- Cs2LiPaSe4 (P2/m): r2SCAN+rVV10 mean atomic volume 31.3 Å³ per atom
- LaPt2GaAl (I-4m2): r2SCAN N(E_F) including spin-orbit coupling 0.59 per eV per atom
- V3RuIr6 (P21/m): r2SCAN nearest-neighbour bond length d(V–Ir) 2.61 Å, nearest-neighbour bond length d(V–Ru) 2.64 Å, NN Ir–Ir separation 2.66 Å
- Ti2Ta2Zn (Fmmm): r2SCAN average atomic basin volume of titanium from Bader analysis 12.7 Å^3, average atomic basin volume of tantalum from Bader analysis 20.1 Å^3, average atomic basin volume of zinc from Bader analysis 19.2 Å^3
- Rh2PtSn (P4/mmm): r2SCAN average atomic basin volume of rhodium from Bader analysis 15.2 Å^3, average atomic basin volume of platinum from Bader analysis 17.6 Å^3, average atomic basin volume of tin from Bader analysis 13.8 Å^3
- Na2MgInF7 (Pnma): r2SCAN bulk modulus B 56.6 GPa
- Li2PbNiO4 (Imma): HSE06 calculated electronic band gap 2.31 eV
- Ti2Ru (Cmcm): r2SCAN elastic modulus c44 101 GPa, elastic modulus c55 69.3 GPa, elastic modulus c66 87.8 GPa
- AcSnF7 (P21): HSE06 calculated electronic band gap 7.55 eV
- FeNi3Pd (P-1): r2SCAN ⟨q_Bader⟩(Fe) 0.53 e, ⟨q_Bader⟩(Ni) -0.05 e, ⟨q_Bader⟩(Pd) -0.39 e
- Mn3O5F (Pmn21): r2SCAN+U volume magnetization μ_0M 1.32 T, spin polarization at the Fermi level 100 %
- AuSc6S4 (Cmcm): r2SCAN unscreened intraband plasma energy 2.91 eV, minimum principal-axis bare plasma energy ħω_p,min 1.96 eV, ħω of the lowest plasmon 12.29 eV, plasmonic quality factor −ε_1/ε_2 at 633 nm 0.42, solar absorptivity of the opaque material 44 %, light transmittance τ_v of a 10 nm layer 46 %